DFT results

* cyclo[C(CH3)(O)CHCHCHCH] adsorbed on Rh(100): rev-vdW-DF2 sum of net atomic Bader charges over the adsorbate -0.56 e, ΔΦ upon adsorption (1 adsorbate per 1.16 nm²) -0.82 eV, top harmonic vibrational frequency of the adsorbed species 3063 cm⁻¹
* COOH coadsorbed with EtCp on Ru(10-15) (EtCp preadsorbed at 1.8 nm⁻²), periodic surface cell of 1.69 square nanometres: rev-vdW-DF2 sum of net atomic Bader charges over the adsorbate -0.49 e, adsorption-induced work function change 0.14 eV, top harmonic vibrational frequency of the adsorbed species 3516 cm⁻¹
* SiH3SiH2 on Co/Si-terminated CoSi(100) at an EtCp precoverage of 1.9 per nm², periodic surface cell of 1.56 square nanometres: rev-vdW-DF2 sum of net atomic Bader charges over the adsorbate -0.04 e, adsorption-induced work function change 0.14 eV, top harmonic vibrational frequency of the adsorbed species 2067 cm⁻¹
* SiH2F* on Si-terminated ZrSi2(021) (c < a < b): rev-vdW-DF2 sum of net atomic Bader charges over the adsorbate -0.26 e, ΔΦ upon adsorption (1 adsorbate per 0.92 nm²) -0.02 eV, top harmonic vibrational frequency of the adsorbed species 2171 cm⁻¹
* Si2Cl6(ads) on CoSi2(111) (Si-term., 3.6 CO/nm² preadsorbed), periodic surface cell of 1.12 square nanometres: rev-vdW-DF2 sum of net atomic Bader charges over the adsorbate -0.01 e, adsorption-induced work function change -0.32 eV, top harmonic vibrational frequency of the adsorbed species 593 cm⁻¹
* atomic C adsorbed on Si-terminated tetragonal WSi2(112) precovered with 4.8 F per nm², 1.24 nm² cell: rev-vdW-DF2 (remark: the surface itself rearranges) sum of net atomic Bader charges over the adsorbate -1.92 e, adsorption-induced work function change -0.01 eV, top harmonic vibrational frequency of the adsorbed species 818 cm⁻¹
* Ti(CH3CH(CH3)O)2 adsorbed on Si/Ti-terminated C54-TiSi2(131) (axes a < b < c): rev-vdW-DF2 sum of net atomic Bader charges over the adsorbate 0.11 e, ΔΦ upon adsorption (1 adsorbate per 1.11 nm²) -1.19 eV, top harmonic vibrational frequency of the adsorbed species 3021 cm⁻¹
* H adsorbed as a single atom on RhAl(110) with Al/Rh termination and 8.9 CH3 units per nm² preadsorbed, periodic surface cell of 1.01 square nanometres: rev-vdW-DF2 sum of net atomic Bader charges over the adsorbate -0.30 e, adsorption-induced work function change -0.07 eV, top harmonic vibrational frequency of the adsorbed species 1390 cm⁻¹
* OC(O)CFO* on Ir(100): rev-vdW-DF2 sum of net atomic Bader charges over the adsorbate -0.55 e, ΔΦ upon adsorption (1 adsorbate per 1.19 nm²) 0.27 eV, top harmonic vibrational frequency of the adsorbed species 1829 cm⁻¹
* OH on Mo(110) in the presence of preadsorbed acac (2.3 ligands/nm²), 1.75 nm² cell, acac: acetylacetonate: rev-vdW-DF2 (remark: the layer rearranges into a lower form than its reference) sum of net atomic Bader charges over the adsorbate -0.65 e, adsorption-induced work function change -0.14 eV, top harmonic vibrational frequency of the adsorbed species 3618 cm⁻¹
* SiH3 adsorbed on the F-precovered (9.7 nm⁻²), Si-terminated (112) surface of tetragonal MoSi2, periodic surface cell of 1.24 square nanometres: rev-vdW-DF2 (remark: the surface itself rearranges; may include a further rebuilding of the surface) sum of net atomic Bader charges over the adsorbate -0.08 e, adsorption-induced work function change -0.06 eV, top harmonic vibrational frequency of the adsorbed species 2242 cm⁻¹
* HBr on α-quartz SiO2(10-10) bearing 7.6 vicinal silanols per nm², intact molecule, surface coverage 0.76 nm^-2: r2SCAN+rVV10 adsorbate charge state from Bader charge analysis (net charge, electron gain negative) -0.01 e, adsorption-induced change in vacuum level, ΔE_vac 0.13 eV